magnesium orthogermanate (I-42d) / PBEsol (remark: doubtful) / average distance from the Ge site to its 4 nearest neighbors 1.767 angstrom
Ge3Si7 (Cm) / r²SCAN / average distance from the Ge site to its 4 nearest neighbors 2.398 angstrom
GeC2N4 (Pn-3m) / HSE06 (remark: doubtful: two programs disagree under PBEsol) / average distance from the Ge site to its 4 nearest neighbors 1.765 angstrom
germanium(IV) selenide (C2/c) / r²SCAN / average distance from the Ge site to its 4 nearest neighbors 2.383 angstrom
Ge3Si3N8 (C2) / HSE06 / average distance from the Ge site to its 4 nearest neighbors 1.837 angstrom
germanium(IV) oxide (P2_1/c) / PBEsol / average distance from the Ge site to its 4 nearest neighbors 1.750 angstrom
PdPtGe2S6 (Cm) / r2SCAN+rVV10 / average distance from the Ge site to its 4 nearest neighbors 2.236 angstrom
GeGaF5 (C2/c) / PBEsol / average distance from the Ge site to its 4 nearest neighbors 2.046 angstrom